First-principles data

Task: estimate the PET-OMat-S (machine-learned potential) result for Ta2HfN3 (P-6m2) (remark: without LO-TO splitting).
Answer: top optical phonon 463 cm-1

Q: What does PET-OMAD-S (machine-learned potential) give for cubic TiS₂ (at 4 GPa) (remark: without LO-TO splitting)?
A: The top optical phonon is 389 cm-1.

Task: estimate the MACE-MPA-0 (machine-learned potential) result for SrSc₂ZrO₆ (R32, #155) (remark: without LO-TO splitting).
Answer: top optical phonon 705 cm-1

Q: What does r²SCAN give for Sc₄InAlN₆ (C2/m, #12) (under uniaxial strain of -2% in the [001] direction) (remark: without LO-TO splitting)?
A: The top optical phonon is 711 cm-1.

Q: What does SevenNet-l3i5 (machine-learned potential) give for Al₂HfCN₂ (I4/mmm, #139) (remark: without LO-TO splitting)?
A: The top optical phonon is 825 cm-1.

Q: What does MACE-MPA-0 (machine-learned potential) give for Pd3Fe (Fm-3m) (remark: without LO-TO splitting)?
A: The top optical phonon is 183 cm-1.

Q: What does PET-OMat-S (machine-learned potential) give for TaVN2 (P3m1) (remark: without LO-TO splitting)?
A: The top optical phonon is 562 cm-1.

Q: What does PBE give for wurtzite CdSe (remark: without LO-TO splitting)?
A: The top optical phonon is 174 cm-1.